cubic SnSe [Pm3̄m] by rSCAN => DOS within ~0.2 eV of E_F 0.482 states/eV per atom, average Fermi velocity 6.674 10⁵ m/s
Hf3ZrN2Te2 [P3m1] by rSCAN => DOS within ~0.2 eV of E_F 0.391 states/eV per atom
orthorhombic CuCoRuTa [Pmmm] by SOGGA => DOS within ~0.2 eV of E_F 0.803 states/eV per atom, average Fermi velocity 2.487 10⁵ m/s, spin polarization near E_F -51.20 %, maximum site-projected spin moment 0.510 μB
V2MoGe2 [P4/mbm] by HSEsol => DOS within ~0.2 eV of E_F 0.525 states/eV per atom
orthorhombic PbSnRu [Ima2] by HSE06 => DOS within ~0.2 eV of E_F 0.507 states/eV per atom
TaWC2 [Imm2], on the lattice of TaWN2 by PBEsol => DOS within ~0.2 eV of E_F 0.580 states/eV per atom, VRH shear modulus G 236.6 GPa, isotropic Young's modulus in the Voigt–Reuss–Hill (VRH) scheme 597.3 GPa, isotropic Poisson ratio (VRH) 0.262, longitudinal sound speed in the polycrystalline material 6.853 km s⁻¹, shear sound speed (polycrystalline) 3.891 km s⁻¹
tetragonal Ta₂Si [I4/mmm] by WC => DOS within ~0.2 eV of E_F 0.538 states/eV per atom, average Fermi velocity 5.168 10⁵ m/s
monoclinic ordered Zr₀.₅Ti₀.₅Te₂ [P2/m], +2.4% biaxial strain in the (100) plane by mBEEF (remark: doubtful: the average over energy may be far from the value at the Fermi level itself, and can even change the other way) => DOS within ~0.2 eV of E_F 0.311 states/eV per atom
Sc5P4Sb [R-3m] by HSE06 => DOS within ~0.2 eV of E_F 0.124 states/eV per atom
TaVSSe3 [P3m1], on the lattice of TaSnSSe3 by rev-vdW-DF2 => DOS within ~0.2 eV of E_F 0.702 states/eV per atom, spin polarization near E_F 42.93 %, maximum site-projected spin moment 1.266 μB
orthorhombic NiBa₄ [Fdd2] by LDA => DOS within ~0.2 eV of E_F 0.785 states/eV per atom
rhombohedral YCaSe₂ [R3̄m] by WC => DOS within ~0.2 eV of E_F 0.378 states/eV per atom, average Fermi velocity 6.177 10⁵ m/s
monoclinic B₄N₂PSb [Cm], -3% biaxial strain in the (100) plane, other dimensions held by LDA => DOS within ~0.2 eV of E_F 0.110 states/eV per atom
FePt3Zn2 [P4/mmm] by LDA => DOS within ~0.2 eV of E_F 0.790 states/eV per atom, spin polarization near E_F -59.71 %, maximum site-projected spin moment 2.994 μB
CuSn3O4 [I4mm] by r2SCAN+D3(BJ) (remark: not the ground state) => DOS within ~0.2 eV of E_F 0.200 states/eV per atom, spin polarization near E_F -36.21 %, maximum site-projected spin moment 0.633 μB
cubic CuAu [Pm3̄m], +2.4% biaxial strain in the (001) plane, other dimensions held by r2SCAN => DOS within ~0.2 eV of E_F 0.302 states/eV per atom, average Fermi velocity 10.86 10⁵ m/s, elastic strain energy 12.97 meV per atom, ⟨σ_∥⟩ (tension positive) 6.160 GPa
tetragonal Al₃Cu₂Pd [P4/mmm], +1.6% biaxial strain in the (001) plane, other dimensions held by PBEsol => DOS within ~0.2 eV of E_F 0.260 states/eV per atom, elastic strain energy 4.992 meV per atom, ⟨σ_∥⟩ (tension positive) 4.253 GPa
Pt4Au3Sn [I4/mmm] by SG4 => DOS within ~0.2 eV of E_F 0.393 states/eV per atom
tetragonal Al₃Zn₅La₂ [P4̄m2] by HISS+SOC (remark: doubtful) => DOS within ~0.2 eV of E_F 0.301 states/eV per atom
hexagonal Co₂Ir₃Mo [P6̄m2] by LAK => DOS within ~0.2 eV of E_F 0.545 states/eV per atom, spin polarization near E_F -28.92 %, maximum site-projected spin moment 2.131 μB
cubic Sn [Pm3̄m] by r2SCAN => DOS within ~0.2 eV of E_F 0.552 states/eV per atom, VRH shear modulus G 18.14 GPa, isotropic Young's modulus in the Voigt–Reuss–Hill (VRH) scheme 48.82 GPa, C44 6.10 GPa, isotropic Poisson ratio (VRH) 0.346; vs measured: Sn (I41/amd): shear modulus = 18 GPa (cast), Young's modulus = 45 GPa (293 K), Poisson's ratio = 0.33 (293 K, annealed)
tetragonal NiMnCo₂Fe₆ [P4mm] by PBEsol => DOS within ~0.2 eV of E_F 1.016 states/eV per atom, spin polarization near E_F -19.23 %, maximum site-projected spin moment 2.752 μB
orthorhombic AuLiRbBr₄ [Pmmm] by MS-PBEl => DOS within ~0.2 eV of E_F 0.258 states/eV per atom
tetragonal AgPdSr₂ [P4/mmm] by PBEsol => DOS within ~0.2 eV of E_F 0.495 states/eV per atom, average Fermi velocity 5.729 10⁵ m/s, energy relative to the P21/m phase 58.78 meV per atom
tetragonal Pt₆FeCr [P4/mmm], +1.6% biaxial strain in the (110) plane by PBEsol => DOS within ~0.2 eV of E_F 1.255 states/eV per atom, spin polarization near E_F 28.06 %, maximum site-projected spin moment 3.260 μB, elastic strain energy 6.882 meV per atom, ⟨σ_∥⟩ (tension positive) 4.694 GPa
tetragonal SnCo₆Hf [P4/mmm] by PBEsol+SOC => DOS within ~0.2 eV of E_F 1.440 states/eV per atom, maximum site-projected spin moment 1.169 μB, maximum absolute local orbital moment 0.087 μB
orthorhombic In₂Sc₂SbTe₃ [Imm2] by HSE06 => DOS within ~0.2 eV of E_F 0.229 states/eV per atom
VCo2Pb [I4/mmm], on the lattice of VCo2Ge by HSE06 => DOS within ~0.2 eV of E_F 0.379 states/eV per atom, spin polarization near E_F 100 %, maximum site-projected spin moment 1.214 μB
TiRu2Al5 [P2/m], on the lattice of TiNi2Al5 by r2SCAN+rVV10 => DOS within ~0.2 eV of E_F 0.670 states/eV per atom
orthorhombic Ni₅Fe [Cmmm] by r2SCAN+rVV10 => DOS within ~0.2 eV of E_F 0.696 states/eV per atom, spin polarization near E_F -58.10 %, maximum site-projected spin moment 3.088 μB
orthorhombic Ga₄Ca₂Na [Immm], on the lattice of SrCa2Ga4 by PBEsol => DOS within ~0.2 eV of E_F 0.566 states/eV per atom
ZrTaSi3C5 [Cm] by r2SCAN => DOS within ~0.2 eV of E_F 0.183 states/eV per atom